DFT results

AgS2 (Cc), neutral Ag vacancy (site 2 of 2), 36-atom cell, S-rich
functional: r2SCAN meta-GGA
formation energy E_f: 1.04 eV

Sc3GaN (scandium gallium nitride) (Pm-3m), neutral N_Ga, supercell size: 35 atoms, reference: pure elements
functional: r2SCAN meta-GGA
formation energy E_f: 1.90 eV

PbCd3SeTe3 (Pmm2), neutral V_Pb, supercell size: 32 atoms, reference: pure elements
functional: PET-MAD-S 1.6 (machine-learned potential)
formation energy E_f: 1.75 eV

Zr3TiNb3N8 (zirconium titanium niobium nitride) (R-3m), neutral V_Zr, supercell size: 30 atoms, reference: pure elements
functional: MACE-MPA-0 (machine-learned potential)
formation energy E_f: 3.20 eV

Sc3In2GaN6 (scandium indium gallium nitride) (P-3m1), neutral O_i, supercell size: 36 atoms, reference: pure elements
functional: MACE-MPA-0 (machine-learned potential)
formation energy E_f: 0.04 eV

YNi3Si3 (I4/mmm), neutral Si vacancy (4-fold site), 28-atom cell, from the pure elements
functional: DFT (PBEsol)
formation energy E_f: 2.57 eV

Rh3S8 (rhodium sulfide) (R-3), neutral S_i, in the rhodium-rich limit, using a cell of 33 atoms
functional: PET-OMat-S (machine-learned potential)
formation energy E_f: 3.73 eV

Cd3Hg3S4Te2 (P3m1), neutral V_S (site 1 of 4), supercell size: 48 atoms, reference: pure elements
functional: optPBE-vdW
formation energy E_f: 2.90 eV

CaSn3Se4 (Cmmm), neutral Sn-on-Se antisite (next to 1 Ca and 5 Sn), 32-atom cell, from the pure elements
functional: rSCAN
remark: doubtful: it includes the strain energy of another functional's geometry
formation energy E_f: 2.53 eV

In3Al3P2As4 (C222), neutral Al-on-In antisite (next to 2 As and 2 P), 24-atom cell, from the pure elements
functional: rev-vdW-DF2
remark: doubtful: it includes the strain energy of another functional's geometry
formation energy E_f: -0.72 eV

Sr3TaGa2O9 (strontium tantalum gallium oxide) (P-3m1), neutral V_Ga, supercell size: 30 atoms, reference: pure elements
functional: HSE06 hybrid DFT
remark: doubtful: it includes the strain energy of another functional's geometry
formation energy E_f: 12.25 eV

W3MoSi8 (P4/mmm), neutral Mo-on-W antisite (site 2 of 2), 48-atom cell, from the pure elements
functional: HSE06 hybrid DFT
remark: doubtful: it includes the strain energy of another functional's geometry
formation energy E_f: -0.55 eV

Cd3SeTe2 (P2), neutral Se_Te (site 1 of 3), supercell size: 24 atoms, reference: pure elements
functional: HSE06 hybrid DFT
formation energy E_f: -0.27 eV

BaNi2SnSb (barium nickel tin antimonide) (P4/nmm), neutral V_Ba, supercell size: 30 atoms, reference: pure elements
functional: r²SCAN+SOC
remark: doubtful: it includes the strain energy of another functional's geometry
formation energy E_f: 3.66 eV

SiGe (P4122), neutral Si-on-Ge antisite, 64-atom cell, Si-rich
functional: MS-B86bl
remark: doubtful: it includes the strain energy of another functional's geometry
formation energy E_f: 0.02 eV

Sn2GeSi (I-42d), neutral Si_Ge, supercell size: 32 atoms, reference: pure elements
functional: DFT (PBEsol)
formation energy E_f: 0.23 eV